Within RPA@r2SCAN, CaGe2S3 (P-3m1) is found to have a ΔH_f of -0.89 eV atom⁻¹.
Ga2AlN2P (P3m1) was studied in rMS-RPBEl, where its mean atomic volume equals 14.0 Å³/atom.
Pd3TaTeSe7 (Pm) (under uniaxial strain of -1.2% in the [001] direction) was studied in rVV10, where its near-Fermi-level density of states (DOS, window half-width ≈ 0.4 eV) equals 0.464 states/eV per atom, its strain energy per atom equals 0.537 meV per atom and its σ (uniaxial, tension positive) equals -0.662 GPa.
MgLa2CoC (P4/mmm) (under 8 GPa) was studied in DFT (PBEsol), where its theoretical band gap equals 0.00 eV.
Within DFT (PBEsol), YCuZnGa2 (I4mm) is found to have a near-Fermi-level density of states (DOS, window half-width ≈ 0.2 eV) of 0.392 states/eV per atom.
dimanganese boride (Mn2B) (I4/mcm) was studied in r2SCAN+rVV10, where its near-Fermi-level density of states (DOS, window half-width ≈ 0.2 eV) equals 0.797 states/eV per atom.
InBi4Se7 (P-3m1) was studied in rVV10 (remark: without LO-TO splitting), where its highest phonon wavenumber at q = 0 (without LO–TO splitting) equals 166 cm⁻¹.
Within r2SCAN meta-GGA, CsRbLi2Br4 (Imm2) (strained +1.2% in shear between [100] and [010]) (remark: doubtful) is found to have a hole effective mass (harmonic mean over directions) of 1.320 mₑ.